Simulation summary

Crystal	Symmetry	Case	Theory	Remark	Result
LaAlPAs	R3m	-	MS1	doubtful	hole mass (harmonic mean over directions) 0.366 m_e
NaAlPH	P63mc	at 7.5 GPa	DFT (r2SCAN)	-	change in volume -13.20 %
hexagonal LaCuO2	P63/mmc, no. 194	-	SevenNet-0 (machine-learned potential)	-	shear modulus (Hill average) 23.76 GPa; Young's modulus (Hill average) 65.89 GPa; elastic constant C11 139.3 GPa; elastic constant C12 67.41 GPa; elastic constant C13 71.18 GPa; elastic constant C33 182.2 GPa
CrAu4	C2/m	+4.5% biaxial strain in the (001) plane, other dimensions held	PBEsol+DMFT	-	largest lasting moment of a d shell in the paramagnet 4.494 μB; largest instantaneous moment of a d shell 4.556 μB